Computed values

Ta2NiAl3 in P63/mmc, under an applied pressure of 5 GPa
functional: DFT-r2SCAN
change in volume: -2.568 %

BaZrN2 in P4/nmm, under an applied pressure of 12 GPa
functional: DFT-r2SCAN
change in volume: -8.889 %

MgTlO6I in P312, under an applied pressure of 4 GPa
functional: DFT-HSE06
change in volume: -2.734 %

Sn3Se4Te2 in P3m1, under an applied pressure of 2 GPa
functional: r2SCAN+D3(BJ)
change in volume: -5.894 %

Ca3Ga2O6 in I4/mmm, under an applied pressure of 9 GPa
functional: DFT-r2SCAN
change in volume: -5.526 %

Sr2CuO4 in I4/mmm, under an applied pressure of 4 GPa
functional: DFT-r2SCAN
change in volume: -3.051 %

Cu2ZnBr4 in P-42m, under an applied pressure of 4.5 GPa
functional: DFT-HSE06
change in volume: -12.71 %

Li2InGaO4 in I-4, under an applied pressure of 12 GPa
functional: DFT-HSE06
change in volume: -10.61 %

GaGe2Sb in I-42d, under an applied pressure of 4.5 GPa
functional: DFT-r2SCAN
change in volume: -6.462 %

GaAlBAs3 in P3m1, under an applied pressure of 2.5 GPa
functional: DFT-r2SCAN
change in volume: -2.751 %

AgPN2 in I-42d, under an applied pressure of 16 GPa
functional: DFT-r2SCAN
change in volume: -6.682 %

In6N3PAs2 in P31m, at 8 GPa
functional: DFT-r2SCAN
change in volume: -7.806 %

InAlO3 in R3m, under an applied pressure of 6 GPa
functional: DFT-r2SCAN
change in volume: -2.693 %

AlBP2 in P3m1, under an applied pressure of 1.5 GPa
functional: DFT-r2SCAN
change in volume: -1.327 %

B2NAs in P-4m2, under an applied pressure of 7.5 GPa
functional: DFT-r2SCAN
change in volume: -3.344 %

TiNiPd2 in P4/mmm, at 9 GPa
functional: DFT-r2SCAN
change in volume: -3.978 %

ScInAl2N4 in P-4m2, under an applied pressure of 5 GPa
functional: DFT-r2SCAN
change in volume: -2.686 %

Hf2ZnN in P63/mmc, under an applied pressure of 6 GPa
functional: DFT-r2SCAN
change in volume: -3.558 %

In4GaP3Sb2 in R3m, under an applied pressure of 4 GPa
functional: DFT-r2SCAN
change in volume: -6.051 %

GaAsS4 in I-4, at 3 GPa
functional: DFT-r2SCAN
change in volume: -10.54 %

Nb2Mo3 in R-3m, under an applied pressure of 2 GPa
functional: DFT-r2SCAN
change in volume: -0.855 %

NiCN2 in P-6m2, under an applied pressure of 8 GPa
functional: DFT-PBEsol
change in volume: -7.670 %

1T-HfSe2 in P-3m1, at 3 GPa
functional: r2SCAN+D3(BJ)
change in volume: -7.066 %

V2CGe in P63/mmc, at 9 GPa
functional: DFT-r2SCAN
change in volume: -4.068 %

B6P in R-3m, under an applied pressure of 15 GPa
functional: DFT-PBEsol
change in volume: -6.294 %

SnGe2STe2 in P3m1, under an applied pressure of 2 GPa
functional: DFT-r2SCAN
change in volume: -5.631 %

Mn2N in P63/mmc, under an applied pressure of 2 GPa
functional: DFT-r2SCAN
change in volume: -0.576 %

RbScO2 in P63/mmc, at 3 GPa
functional: DFT-HSE06
change in volume: -2.678 %

MgCd3S3Se in P3m1, under an applied pressure of 2 GPa
functional: DFT-HSE06
change in volume: -3.262 %

Si7C in P-4m2, under an applied pressure of 10 GPa
functional: DFT-r2SCAN
change in volume: -7.425 %

NdInOSe2 in P4/nmm, under an applied pressure of 4.5 GPa
functional: DFT-PBEsol
change in volume: -6.345 %

NbSn3S8 in P-3m1, under an applied pressure of 0.5 GPa
functional: r2SCAN+D3(BJ)
change in volume: -1.667 %